VNi20Al2B6 [Fm-3m] / DFT-r2SCAN / bulk modulus: 243 GPa